r2SCAN run on magnesium-doped tetragonal HfO2 (space group P42/nmc) with Mg on 3.12% of its cation sites and compensating vacancies on 1.56% of its O sites, lattice-matched to the polar phase's (111) plane under +1% biaxial strain, own minimum-energy orientation, cation disorder from a single Hf31MgO63 SQS (remark: the same calculation in r2SCAN+rVV10 missed its lab check; the tetragonal cell is distorted, and is tetragonal only on average) finished: ΔE vs. polar Pca21 film = 48.0 meV per formula unit
HSE06 on r²SCAN+rVV10 geometries run on monoclinic (P21/c) ZrO2 with Ba on 3.12% of the cation sites and compensating vacancies on 1.56% of the O sites, clamped to the polar phase's (111) plane at +3% biaxial strain, in its own lowest orientation, one quasi-random Zr31BaO63 cell (remark: not checked against measurements) finished: ΔE vs. polar Pca21 film = -43.8 meV per formula unit
r2SCAN run on tetragonal (P42/nmc) Hf0.5Zr0.5O2 with Al on 6.25% of the cation sites and compensating vacancies on 1.56% of the O sites, clamped to the polar phase's (111) plane at -1% biaxial strain, in its own lowest orientation, one quasi-random Hf15Zr15Al2O63 cell (remark: the same calculation in r2SCAN+rVV10 missed its lab check; the tetragonal cell is distorted, and is tetragonal only on average) finished: ΔE vs. polar Pca21 film = 5.1 meV per formula unit
r2SCAN run on polar orthorhombic (Pca21) HfO2 with Ba on 3.12% of the cation sites and compensating vacancies on 1.56% of the O sites, clamped to the polar phase's (111) plane at -3% biaxial strain, in its own lowest orientation, one quasi-random Hf31BaO63 cell (remark: not checked against measurements) finished: ΔE vs. polar Pca21 film = 0.0 meV per formula unit
r²SCAN+rVV10 run on Pbca-Hf0.5Zr0.5O2 (antipolar orthorhombic polymorph), lattice-matched to the polar phase's (111) plane under +3% biaxial strain, own minimum-energy orientation, cation disorder from a single Hf16Zr16O64 SQS (remark: not checked against measurements) finished: ΔE vs. polar Pca21 film = 2.0 meV per formula unit
r²SCAN+rVV10 run on Hf0.5Zr0.5O2:Ga (Pca2₁, 6.25% cation-site substitution, 1.56% of O sites vacant for charge balance), lattice-matched to the polar phase's (111) plane under 0% biaxial strain, own minimum-energy orientation, cation disorder from a single Hf15Zr15Ga2O63 SQS (remark: not checked against measurements) finished: ΔE vs. polar Pca21 film = 0.0 meV per formula unit
r2SCAN run on monoclinic P21/c ZrO2 with 6.25% cation-site Al doping and 1.56% of O sites vacant for charge compensation, lattice-matched to the polar phase's (001) plane under -3% biaxial strain, own minimum-energy orientation, cation disorder from a single Zr30Al2O63 SQS (remark: not checked against measurements) finished: ΔE vs. polar Pca21 film = -37.0 meV per formula unit
r²SCAN+rVV10 run on monoclinic (P21/c) Hf0.5Zr0.5O2 with Ti on 6.25% of the cation sites, clamped to the polar phase's (111) plane at -1% biaxial strain, in its own lowest orientation, one quasi-random Hf15Zr15Ti2O64 cell (remark: not checked against measurements; the monoclinic phase is strongly distorted) finished: ΔE vs. polar Pca21 film = 15.9 meV per formula unit
r²SCAN+rVV10 run on Hf0.5Zr0.5O2, tetragonal, S.G. P42/nmc, 6.25% of cation sites occupied by Ce, lattice-matched to the polar phase's (111) plane under 0% biaxial strain, own minimum-energy orientation, cation disorder from a single Hf15Zr15Ce2O64 SQS (remark: this method missed its lab check) finished: ΔE vs. polar Pca21 film = 42.9 meV per formula unit
r²SCAN+rVV10 run on Sc-doped antipolar orthorhombic Pbca ZrO2 with 6.25% Sc on the cation sites and 1.56% charge-compensating O vacancies on the O sites, lattice-matched to the polar phase's (111) plane under -2% biaxial strain, own minimum-energy orientation, cation disorder from a single Zr30Sc2O63 SQS (remark: not checked against measurements) finished: ΔE vs. polar Pca21 film = -15.2 meV per formula unit
r²SCAN+rVV10 run on monoclinic P21/c ZrO2 with 3.12% cation-site Ca doping and 1.56% of O sites vacant for charge compensation, lattice-matched to the polar phase's (001) plane under -3% biaxial strain, own minimum-energy orientation, cation disorder from a single Zr31CaO63 SQS (remark: not checked against measurements) finished: ΔE vs. polar Pca21 film = -17.6 meV per formula unit
LDA run on polar orthorhombic (Pca21) Hf0.5Zr0.5O2 with La on 6.25% of the cation sites and compensating vacancies on 1.56% of the O sites, clamped to the polar phase's (001) plane at -3% biaxial strain, in its own lowest orientation, one quasi-random Hf15Zr15La2O63 cell (remark: not checked against measurements) finished: ΔE vs. polar Pca21 film = -56.7 meV per formula unit
HSE06 on r²SCAN+rVV10 geometries run on HfO2:Sr (Pca2₁, 3.12% cation-site substitution, 1.56% of O sites vacant for charge balance), lattice-matched to the polar phase's (001) plane under +1% biaxial strain, own minimum-energy orientation, cation disorder from a single Hf31SrO63 SQS (remark: not checked against measurements) finished: ΔE vs. polar Pca21 film = -2.3 meV per formula unit
PBEsol run on HfO2:Ca (Pca2₁, 3.12% cation-site substitution, 1.56% of O sites vacant for charge balance), lattice-matched to the polar phase's (001) plane under +3% biaxial strain, own minimum-energy orientation, cation disorder from a single Hf31CaO63 SQS (remark: not checked against measurements) finished: ΔE vs. polar Pca21 film = -25.3 meV per formula unit
r2SCAN run on polar orthorhombic (Pca21) Hf0.5Zr0.5O2 with Si on 6.25% of the cation sites, clamped to the polar phase's (111) plane at -1% biaxial strain, in its own lowest orientation, one quasi-random Hf15Zr15Si2O64 cell (remark: not checked against measurements) finished: ΔE vs. polar Pca21 film = 0.0 meV per formula unit
r²SCAN+rVV10 run on monoclinic (P21/c) ZrO2 with Y on 6.25% of the cation sites and compensating vacancies on 1.56% of the O sites, clamped to the polar phase's (111) plane at +1% biaxial strain, in its own lowest orientation, one quasi-random Zr30Y2O63 cell (remark: not checked against measurements) finished: ΔE vs. polar Pca21 film = 35.3 meV per formula unit